{"compound": "trigonal Mg5 P4 Sr1(112̄0) surface", "space_group": "P3̄m1", "system": "8.4 Å slab", "method": "MACE-MPA-0 (machine-learned potential)", "surface energy [J/m2]": 0.81}
{"compound": "monoclinic F8 Mg1 Y2(110) surface", "space_group": "C2/m", "system": "11.0 Å slab", "method": "SevenNet-l3i5+D3(BJ) (machine-learned potential)", "surface energy [J/m2]": 1.15}
{"compound": "Au3O4", "space_group": "P21/c", "system": "(001) surface, 8.1 Å film", "method": "DFT-HSE06", "remark": "doubtful: it includes the strain energy of another functional's geometry", "surface energy [J/m2]": 1.25}
{"compound": "monoclinic Ni1 Si2 V2(001) surface", "space_group": "C2/m", "system": "7.6 Å slab", "method": "DFT-PBEsol", "surface energy [J/m2]": 2.68}
{"compound": "hexagonal In1 Mg2 Ru1(0001) surface", "space_group": "P6₃/mmc", "system": "16.7 Å slab", "method": "MACE-MPA-0 (machine-learned potential)", "surface energy [J/m2]": 0.85}
{"compound": "rhombohedral Cu3 Sr1(112̄0) surface", "space_group": "R3̄m", "system": "8.3 Å slab", "method": "DFT-PBEsol", "surface energy [J/m2]": 1.07}
{"compound": "β-Nb₂C(112̄0) surface", "system": "8.1 Å slab", "method": "DFT-r2SCAN", "surface energy [J/m2]": 3.36}
{"compound": "trigonal Ba1 Bi2 O6(101̄1) surface", "space_group": "P3̄1m", "system": "11.1 Å slab", "method": "DFT (LDA)", "surface energy [J/m2]": 0.82}
{"compound": "hexagonal C1 Ti2 V1(112̄0) surface", "space_group": "P6₃/mmc", "system": "7.3 Å slab", "method": "PET-OMat-S (machine-learned potential)", "surface energy [J/m2]": 2.02}
{"compound": "monoclinic C2 Hf1 N3 Ti4(001) surface", "space_group": "C2/m", "system": "19.3 Å slab", "method": "DFT-PBEsol", "surface energy [J/m2]": 2.61}
{"compound": "rhombohedral Bi1 La2 S1(112̄0) surface", "space_group": "R3̄m", "system": "10.9 Å slab", "method": "PET-OMat-S (machine-learned potential)", "surface energy [J/m2]": 0.78}
{"compound": "tetragonal Ni1 Pt2(100) surface", "space_group": "I4/mmm", "system": "8.1 Å slab", "method": "DFT-PBEsol", "surface energy [J/m2]": 2.39}
{"compound": "orthorhombic Mg3 S1 Se2(100) surface", "space_group": "Immm", "system": "9.5 Å slab", "method": "PET-OMAD-S (machine-learned potential)", "surface energy [J/m2]": 0.88}
{"compound": "tetragonal Al1 Au1 Ta2(110) surface", "space_group": "P4mm", "system": "8.0 Å slab", "method": "DFT-PBEsol", "surface energy [J/m2]": 2.09}
{"compound": "tetragonal Ga1 Ni4 Pt4(100) surface", "space_group": "I4/mmm", "system": "7.8 Å slab", "method": "DFT (LDA)", "remark": "doubtful: it includes the strain energy of another functional's geometry", "surface energy [J/m2]": 2.96}
{"compound": "trigonal Cu3 Ga2 Pd4(101̄0) surface", "space_group": "P3̄m1", "system": "14.5 Å slab", "method": "DFT (LDA)", "remark": "doubtful: it includes the strain energy of another functional's geometry", "surface energy [J/m2]": 2.06}
{"compound": "orthorhombic Ge1 Ni1 Pt5 Si2(010) surface", "space_group": "Amm2", "system": "5.8 Å slab", "method": "HISS", "remark": "doubtful: it includes the strain energy of another functional's geometry", "surface energy [J/m2]": 1.89}
{"compound": "hexagonal Ba1 Li1 P1(112̄0) surface", "space_group": "P6₃/mmc", "system": "11.2 Å slab", "method": "DFT-HSE06", "surface energy [J/m2]": 0.78}
{"compound": "orthorhombic Co1 Fe3 Mn1(110) surface", "space_group": "Imm2", "system": "4.0 Å slab", "method": "PET-OMat-S (machine-learned potential)", "surface energy [J/m2]": 2.38}
{"compound": "orthorhombic Ca1 La2 Ni2(100) surface", "space_group": "Cmmm", "system": "8.3 Å slab", "method": "HISS", "remark": "doubtful: it includes the strain energy of another functional's geometry", "surface energy [J/m2]": 0.73}
{"compound": "hexagonal C2 P1 Si1 Zr4(112̄0) surface", "space_group": "P6̄m2", "system": "6.7 Å slab", "method": "DFT-r2SCAN", "surface energy [J/m2]": 2.00}
{"compound": "trigonal O6 Ra1 Sb2(112̄0) surface", "space_group": "P3̄1m", "system": "8.0 Å slab", "method": "DFT-PBEsol", "surface energy [J/m2]": 1.06}
{"compound": "Ta2Nb2Mn", "space_group": "I4/mmm", "system": "(110) surface, 8.9 Å film", "method": "DFT-r2SCAN", "surface energy [J/m2]": 2.52}
{"compound": "orthorhombic Al8 Co3 Cu2(110) surface", "space_group": "Cmmm", "system": "19.6 Å slab", "method": "DFT-PBEsol", "surface energy [J/m2]": 1.56}
{"compound": "monoclinic Ba2 Ca1 Mo1 O6(010) surface", "space_group": "C2/m", "system": "8.8 Å slab", "method": "DFT-r2SCAN", "surface energy [J/m2]": 1.07}
{"compound": "tetragonal C2 Fe1 Sc1(100) surface", "space_group": "P4/nmm", "system": "6.6 Å slab", "method": "PBEsol+SOC", "remark": "doubtful: it includes the strain energy of another functional's geometry", "surface energy [J/m2]": 2.33}
{"compound": "Pd5Al6", "space_group": "C2/m", "system": "(010) surface, 12.6 Å film", "method": "DFT-r2SCAN", "surface energy [J/m2]": 1.35}
{"compound": "monoclinic Na1 Rb1 S2 Zn1(100) surface", "space_group": "C2/c", "system": "10.1 Å slab", "method": "HISS+SOC", "remark": "doubtful: it includes the strain energy of another functional's geometry", "surface energy [J/m2]": 0.52}
{"compound": "IrRhZn4Si2", "space_group": "P-6m2", "system": "(11-20) surface, 4.0 Å film", "method": "DFT-PBEsol", "surface energy [J/m2]": 1.68}
{"compound": "monoclinic Cl1 Eu1 O3 Ti1(110) surface", "space_group": "C2/m", "system": "10.7 Å slab", "method": "DFT-r2SCAN", "surface energy [J/m2]": 0.78}
{"compound": "tetragonal Hf1 Pt2(101) surface", "space_group": "I4/mmm", "system": "12.7 Å slab", "method": "DFT-r2SCAN", "surface energy [J/m2]": 2.05}
{"compound": "ScIn3GaN5", "space_group": "Imm2", "system": "(100) surface, 5.2 Å film", "method": "DFT-HSE06", "remark": "doubtful: it includes the strain energy of another functional's geometry", "surface energy [J/m2]": 1.58}